Simulation summary

Q: What does SevenNet-l3i5 (machine-learned potential) give for a Sn(Sb) center in antimony telluride [Fdd2] (1/12 substitution)?
A: The ΔE_sub is -0.32 eV.

Task: estimate the GAM result for an Al(Mg) center in AuCa4Mg [F-43m] (1/4 substitution) (remark: doubtful: it includes the strain energy of another functional's geometry).
Answer: ΔE_sub 0.88 eV

Q: What does PET-OMat-S (machine-learned potential) give for a Br(Te) center in Ag2In2Se3Te [C2] (1/4 substitution)?
A: The ΔE_sub is -0.32 eV.

Task: estimate the SCAN+rVV10 result for Zn substituting for Pd (next to 6 Hg and 3 La) in LaPdHg [P31m] (1 in 9) (remark: doubtful: it includes the strain energy of another functional's geometry).
Answer: ΔE_sub 0.65 eV

Task: estimate the PET-OMat-S (machine-learned potential) result for Cd substituting for Au in Au3NbTe4 [P-43m] (1 in 12).
Answer: ΔE_sub -0.02 eV

Task: estimate the DFT (PBEsol) result for a Sb(Cd) center in Cd2HgSe4Zn [Amm2] (1/8 substitution).
Answer: ΔE_sub 2.10 eV

Q: What does DFT (PBEsol) give for a Tl(In) center in CuIn2MnS4 [I-42m] (1/8 substitution)?
A: The ΔE_sub is 0.16 eV.

Q: What does TM give for a Pd(Pt) center in Hf2PtV3 [R-3m] (1/4 substitution) (remark: doubtful: it includes the strain energy of another functional's geometry)?
A: The ΔE_sub is 1.28 eV.

Q: What does SevenNet-l3i5 (machine-learned potential) give for a Pb(Ti) center (site 2 of 2) in HfN4Ti2Zr [P4mm] (1/8 substitution)?
A: The ΔE_sub is 6.80 eV.

Task: estimate the PET-OMat-S (machine-learned potential) result for a Cl(Te) center in Cd2S3TeZn2 [R3m] (1/4 substitution).
Answer: ΔE_sub -0.91 eV

Q: What does SevenNet-l3i5+D3(BJ) (machine-learned potential) give for As substituting for P in LaH6P3O12 [P3] (1 in 9)?
A: The ΔE_sub is 3.92 eV.

Q: What does MACE-MPA-0 (machine-learned potential) give for a Mn(Sn) center in chalcopyrite zinc tin arsenide [I-42d] (1/10 substitution)?
A: The ΔE_sub is 0.89 eV.

Task: estimate the DFT-LDA result for a Bi(Zn) center (site 2 of 3) in Mo2O9Zn3 [P2_1/m] (1/6 substitution) (remark: doubtful: it includes the strain energy of another functional's geometry).
Answer: ΔE_sub 3.06 eV

Q: What does DFT-LDA give for a P(C) center in CGe3Si3Sn [Pmm2] (1/4 substitution) (remark: doubtful: it includes the strain energy of another functional's geometry)?
A: The ΔE_sub is -2.04 eV.

Task: estimate the DFT-LDA result for a Rh(Cu) center in chalcopyrite BCuS2 (1/8 substitution) (remark: doubtful: it includes the strain energy of another functional's geometry).
Answer: ΔE_sub 1.41 eV

Q: What does SCAN+rVV10 give for an As(Te) center (site 1 of 5) in Cd5MgSeTe5 [Pm] (1/10 substitution) (remark: doubtful: it includes the strain energy of another functional's geometry)?
A: The ΔE_sub is 1.50 eV.